First-principles data

* CsN2Nb (I-42d): r2SCAN+rVV10 formation energy -1.06 eV per atom
* Br3InMg (R-3): r2SCAN+rVV10 formation energy -1.26 eV per atom
* NaNbSe2 (P63/mmc): HSE06 hybrid DFT calculated least direct gap 1.52 eV
* ErIn2PmTe4 (R-3m): PBEsol, harmonic lowest optical phonon at Γ (negative if imaginary) by PBEsol 37 cm⁻¹, highest phonon at Γ without the LO shift by PBEsol 157 cm⁻¹, lowest phonon among the waves that double the cell (negative if imaginary) by PBEsol 23 cm⁻¹, most imaginary phonon (negative, or 0 if there is none) by PBEsol 0 cm⁻¹, top of the phonon spectrum by PBEsol 157 cm⁻¹, mean phonon frequency by PBEsol 85 cm⁻¹